## ScZrPSe in R3m, No. 160
GGA-PBEsol results
remark: without LO-TO splitting
highest phonon wavenumber at q = 0 (without LO–TO splitting): 386 cm^-1

## Ti8GaC4 in I4/m, No. 87, neutral O interstitial, 26-site supercell
GGA-PBEsol results
mean density of states in a window of roughly ±0.4 eV centred on E_F: 0.540 states/eV per atom